Computed values

Calculations on MoCl4(a) → MoCl3(a) + Cl(a) on the Mo(321) surface with a preadsorbed chlorine density of 7.2 atoms/nm² (1.11 nm² cell) with RPBE//rev-vdW-DF2 (remark: the layer rearranges into a higher form than its reference, and a lower one may exist; an adsorbed state may be short-lived; it may split as it lands; the saddle has no imaginary mode on a rigid slab; the saddle is mainly another motion than the bond's breaking; the reactant is unbound in this method, so this means little; the top lies below the separated reactants or products) yield an Ea from the adsorbed reactant of -0.01 eV.
Calculations on the reaction Al(CH3CH(CH2)CH3)2(hfac)* → Al(CH3CH(CH2)CH3)(hfac)* + CH3CH(CH2)CH3* on Al/Cu-terminated η2-CuAl(001) (axes b < c < a) (hfac: hexafluoroacetylacetonate) with r2SCAN+rVV10//rev-vdW-DF2 (remark: the same calculation in rev-vdW-DF2 missed its lab check; an earlier saddle may be higher) yield an Ea from the adsorbed reactant of 0.16 eV and a transition-state energy referenced to the vapor-phase reactant of -3.12 eV.
With rev-vdW-DF2, we obtain for the reaction Rh(C2H4)2(acac)* → Rh(C2H4)(acac)* + C2H4* on Rh(211) precovered with 7.9 O per nm² (1.78 nm² cell, acac: acetylacetonate) (remark: this method missed its lab check on clean surfaces' barriers; the surface itself rearranges; DFT didn't follow the whole path) an Ea from the adsorbed reactant of 1.26 eV.
Calculations on the reaction AlH3(N(CH3)3)* → AlH3* + N(CH3)3* on Al/Ir-terminated IrAl(110) precovered with 2.9 PF3 per nm² (1.02 nm² cell) with rev-vdW-DF2 (remark: this method missed its lab check on clean surfaces' barriers; a bond is so stretched that an adsorbate may be little more than its pieces; it may split as it lands; only an estimate, as no saddle converged) yield an Ea from the adsorbed reactant of 0.90 eV.
With optB88-vdW//rev-vdW-DF2, we obtain for AlClI3* → AlI3* + Cl* on θ-CuAl2(101) (Al/Cu-terminated) (remark: the same calculation in rev-vdW-DF2 missed its lab check; the path may rise further; only an estimate, as no saddle converged; further bonds break past the saddle) an Ea from the adsorbed reactant of 0.29 eV.
With r2SCAN+rVV10//rev-vdW-DF2, we obtain for Cl transfer from adsorbed SiCl2F to the Si/Ti-terminated C54-TiSi2(131) surface (unit cell with a < b < c) to give SiClF* and Cl* (remark: the same calculation in rev-vdW-DF2 missed its lab check) an Ea from the adsorbed reactant of 0.12 eV.
Calculations on the reaction Ni(CH2CHCH2)2* → Ni(CH2CHCH2)(CH2CHCH)* + H* on Ni-terminated δ-Ni2Si(100) (axes b < a < c) with optB88-vdW//rev-vdW-DF2 (remark: the same calculation in rev-vdW-DF2 missed its lab check) yield an Ea from the adsorbed reactant of 0.83 eV.
Calculations on the step cyclo[C(CH3)(SiH)CHCHCHCH]* → (C5H4CH3)* + SiH* on Si-terminated ZrSi2(021) (axes c < a < b) with r2SCAN+rVV10//rev-vdW-DF2 (remark: the same calculation in rev-vdW-DF2 missed its lab check) yield an Ea from the adsorbed reactant of 0.39 eV.
Calculations on the reaction Pt(CH3)3(Cp)* → Pt(CH2)(CH3)2(Cp)* + H* on Pt(111) with RPBE//rev-vdW-DF2 (remark: the reactant is unbound in this method, so this means little) yield an Ea from the adsorbed reactant of 0.78 eV.
Calculations on the reaction RuCp2* → Ru(Cp)* + (Cp)* on Al-terminated RuAl(100) precovered with 16.1 H per nm² (1.61 nm² cell) with rev-vdW-DF2 (remark: this method missed its lab check on clean surfaces' barriers; the saddle is mainly another motion than the bond's breaking) yield an Ea from the adsorbed reactant of 1.42 eV.
Calculations on SiHCl3* → SiHCl2* + Cl* on Co/Si-terminated CoSi(100) with 0.6 iPr-dad per nm² (1.56 nm² cell, iPr-dad: 1,4-diisopropyl-1,4-diazabutadiene) with RPBE//rev-vdW-DF2 yield an Ea from the adsorbed reactant of 0.59 eV, a reverse barrier referenced to the products adsorbed separately of 0.60 eV and a transition-state energy referenced to the vapor-phase reactant of 0.01 eV.
Calculations on the reaction CH3CH(CH3)OH* → CH3CH(CH3)O* + H* on Ru(0001) precovered with 5.9 Cl per nm² (1.02 nm² cell) with r2SCAN+rVV10//rev-vdW-DF2 (remark: the same calculation in rev-vdW-DF2 missed its lab check on clean surfaces' barriers) yield an Ea from the adsorbed reactant of 1.10 eV and a transition-state energy relative to that on the clean surface, both referenced to the gas phase of 0.27 eV.
With rev-vdW-DF2, we obtain for the reaction SiH3N(CH3)2* → N(CH3)2* + SiH3* on Si-terminated TaSi2(10-12) precovered with 3.9 N(CH3)2 per nm² (1.53 nm² cell) (remark: this method missed its lab check on clean surfaces' barriers; an adsorbed state may be short-lived; it may split as it lands; the barrier may be far too high, as the path may not begin at the reactant's lowest pose; the layer rearranges into a higher form than its reference, and a lower one may exist; a lower path, on which other bonds change too, may exist) an Ea from the adsorbed reactant of 1.13 eV.
With rev-vdW-DF2, we obtain for the reaction CH3CH(CH3)NH2* → CH3CH(CH3)NH* + H* on Ni/Si-terminated NiSi(010) (axes b < a < c) (remark: this method missed its lab check) an Ea from the adsorbed reactant of 0.68 eV and a transition-state energy referenced to the vapor-phase reactant of -0.86 eV.
With RPBE//rev-vdW-DF2, we obtain for the reaction SiH3CH3* → SiH2CH3* + H* on Si-terminated IrSi(011) (axes b < a < c) precovered with 2.5 CH2CHCH2 per nm² (1.57 nm² cell) (remark: the reactant is unbound in this method, so this means little) an Ea from the adsorbed reactant of 0.87 eV.
With RPBE//rev-vdW-DF2, we obtain for decomposition of SiCl4* to SiCl3* + Cl* on Ru/Si-terminated RuSi(110) in the CsCl structure type, preloaded with 12.3 O/nm² (0.97 nm² cell) (remark: the surface itself rearranges; the layer rearranges into a lower form than its reference; an adsorbed state may be short-lived; the layer has a lower arrangement that the search missed; counts from the reactant's rearranged layer; the search may have missed a lower arrangement of the layer; may include a further rebuilding of the surface; only an estimate, as no saddle converged; DFT didn't follow the whole path; the reactant is unbound in this method, so this means little) an Ea from the adsorbed reactant of 2.36 eV.